Formula & Symmetry & Functional & Result & measured \\
\hline
Cr2PSe6 & P-31m & r2SCAN+rVV10 & Se-site Vzz 22.3 ×10²¹ V/m²; EFG asymmetry parameter η at the Se site 0.05 & - \\
C15H13HgNOS2 & Cc & r2SCAN+rVV10 & shortest H–C bond length 1.08 Å; shortest C–O bond length 1.24 Å; shortest N–C bond length 1.33 Å; shortest C–C distance 1.37 Å; shortest C–S bond length 1.73 Å; shortest Hg–C bond length 2.08 Å & - \\
La4CoIr & Cmmm & r2SCAN & reflectance trough wavelength 430 nm; reflectance R(λ_dip) 43 % & - \\
Cu6TiTaS8 & P-4m2 & r2SCAN & mean Bader basin volume V_Bader of Cu 14.2 Å3; mean Bader basin volume V_Bader of Ti 9.1 Å3; mean Bader basin volume V_Bader of Ta 12.9 Å3; mean Bader basin volume V_Bader of S 27.8 Å3 & - \\
Mg3PdZn & C2/m & r2SCAN & imaginary part of the interband dielectric function at 0.5 eV 55; imaginary part of the interband dielectric function at 0.75 eV 35; imaginary part of the interband dielectric function at 1 eV 28; imaginary part of the interband dielectric function at 1.25 eV 30; imaginary part of the interband dielectric function at 1.5 eV 31; imaginary part of the interband dielectric function at 2 eV 21 & - \\
SrCo4Sb12 & Im-3 & r2SCAN & EFG asymmetry parameter η at the Sb site 0.47; Sb quadrupolar coupling constant CQ (absolute value) 192 MHz; highest nuclear quadrupole resonance frequency of antimony 55.5 MHz & - \\
IrGeP & Pmn2_1 & r2SCAN & B0 183 GPa & - \\
Y2Cu4Ge3Si & P-4m2 & r2SCAN & ħω_p (intraband, unscreened) 4.74 eV; lowest bare plasma energy over all polarisations 4.36 eV; lowest volume plasmon energy Ep 15.82 eV; total solar absorptance of an opaque surface 41 %; daylight transmittance of a 10 nm film 24 %; width of the hyperbolic frequency range 0.00 eV & - \\
CuAu6Al & I4/mmm & r2SCAN & Cu-site Vzz -1.48 ×10²¹ V/m²; EFG asymmetry parameter η at the Cu site 0.00; Cu quadrupolar coupling constant CQ (absolute value) 7.85 MHz; highest nuclear quadrupole resonance frequency of copper 3.93 MHz; Al-site Vzz -0.24 ×10²¹ V/m²; EFG asymmetry parameter η at the Al site 0.00 & - \\
TiAg4 & I4/m & r2SCAN & magnetic moment 0.0 μB per atom & - \\
WNi12Ga3 & P4/mmm & r2SCAN & mean Bader basin volume V_Bader of W 13.1 Å3; mean Bader basin volume V_Bader of Ni 11.1 Å3; mean Bader basin volume V_Bader of Ga 11.1 Å3 & - \\
Tl4SnS4 & P2_1/c & r2SCAN+rVV10 & E_hull 0.0 meV per atom; cohesive energy per atom 3.30 eV atom⁻¹; density 6.96 g/cm³; spin-orbit-corrected formation energy per atom -0.435 eV atom⁻¹ & density 6.8 g/cm³ (monoclinic, calculated from X-ray cell) \\
Ce2Ni7P4 & Pmn2_1 & r2SCAN & cerium 5d density of states at the Fermi energy per eV per cerium atom 0.44; cerium 4f density of states at the Fermi energy per eV per cerium atom 2.01; nickel 3d density of states at the Fermi energy per eV per nickel atom 0.65; phosphorus 3p density of states at the Fermi energy per eV per phosphorus atom 0.32 & - \\
KLaP2Se6 & P2_1/c & HSE06 & computed E_gap 3.0 eV & - \\
BiNiB3O7 & Aem2 & r2SCAN+U & E_hull 0.0 meV per atom; density 6.20 g/cm³; spin-orbit-corrected formation energy per atom -2.177 eV atom⁻¹ & - \\
Ba4PtAs & I4/mcm & r2SCAN & spin contribution to the total magnetic moment with SOC 0.47 μB per formula unit & - \\